## ScCu2Ga3 (P6/mmm)
HSE06 results
volume: 15.6 Å³ per atom

## Ag4Al3GaTe8 (P1)
PBEsol results
hole mass (harmonic mean over directions): 0.620 m_e
energy of mixing from AgGaTe2 and AgAlTe2 in the P21/c structure: 0.628 meV/atom

## Sb6Se6TeS2 (Cm)
LDA results
remark: doubtful: it includes the strain energy of another functional's geometry
energy of mixing from Sb2Se2Te and Sb2Se2S in the R3m structure: 14.73 meV/atom

## (11-20)-oriented BaPdAgZn surface (R3m), 4.5 Å thick film
MACE-MPA-0 (machine-learned potential) results
surface energy: 0.62 J/m²

## ZrGa2Al3, thin (001)-oriented layer, slab thickness of about 12 Å, indexed in the ordered cell, Al atoms nearest the surface replaced with In
LDA results
computed band gap: 0.00 eV

## (11-20)-oriented HgAs2 surface (P-3m1), 9.2 Å thick film
r2SCAN results
remark: doubtful: it includes the strain energy of another functional's geometry
surface energy: 0.07 J/m²

## α-molybdenum diboride (P6/mmm), Y_Mo defect, 1/8 substitution
HSE06 results
density of states within about 0.4 eV of the Fermi level: 0.352 states/eV per atom

## Cu2Al5 (I4/mmm)
HSE06 results
density of states within about 0.2 eV of the Fermi level: 0.316 states/eV per atom

## InAl2B2As5 (Cm)
r2SCAN results
formation energy: -0.18 eV per atom

## In6Al7 (R-3m)
PBEsol results
formation energy: 0.10 eV per atom

## CuAl2-type Ta2Ni
HSE06 results
density of states within about 0.4 eV of the Fermi level: 0.675 states/eV per atom

## Mg2Zn3Al2 (C2/m)
SevenNet-l3i5 (machine-learned potential) results
remark: doubtful: it relaxed to a cell whose proportions differ from the given one's by over 8%
lowest optical phonon at the zone centre (negative if imaginary): 46.02 cm⁻¹

## (010)-oriented HgZnSSe surface (Pm), 10.1 Å thick film
vdW-DF2 results
electron affinity: 4.93 eV

## BeZn3Te2S2 (Cmm2)
HSE06 results
formation energy: -0.70 eV per atom

## GaSiO3 (P-31m)
HSEsol results
computed band gap: 5.33 eV

## (11-20)-oriented TlMnSbI6 surface (P312), 3.8 Å thick film
r2SCAN+rVV10 results
largest spin moment on one atom: 4.552 μB

## NaLaNiWO6 (P21/m)
HSE06 results
computed widest gap near the Fermi level: 4.056 eV
computed gap between filled and empty levels: 4.056 eV
largest spin moment on one atom: 1.741 μB

## SrCo5P2 (Immm)
PET-OMat-S (machine-learned potential) results
bulk modulus: 138 GPa

## (100)-oriented Rh3Ni surface (I4/mmm), 7.4 Å thick film
PBEsol results
remark: doubtful
spin polarisation near the Fermi level: -8.48 %

## CaBiBS4 (C2/m)
HSE06+D3 results
computed band gap: 2.73 eV

## ScAlN2 (R3m), v_Sc⁰ defect (site 1 of 2), calculated in a cell of 32 atoms
LDA results
remark: doubtful: the moment doesn't fit the electron count, so bands are partly filled on this k-mesh
net spin moment of the cell: 1.125 μB
largest spin moment on one atom: 0.813 μB

## (100)-oriented CeAgAs2 surface (P4/nmm), 6.1 Å thick film
PBEsol+SOC results
density of states within about 0.2 eV of the Fermi level: 1.667 states/eV per atom
largest spin moment on one atom: 0.591 μB
largest orbital moment on one atom, in size: 0.541 μB

## In4GaP5 (I-4m2)
PBEsol results
transverse speed of sound in a polycrystal: 2.734 km/s
elastic Debye temperature: 313.4 K

## Sb2Si3S9 (P63/m)
PET-MAD-S 1.6 (machine-learned potential) results
elastic constant C44: 10.46 GPa
highest zone-centre vibration of the computed cell: 561.5 cm⁻¹
Poisson's ratio (Hill average): 0.212
longitudinal speed of sound in a polycrystal: 3.604 km/s
transverse speed of sound in a polycrystal: 2.179 km/s
elastic Debye temperature: 239.2 K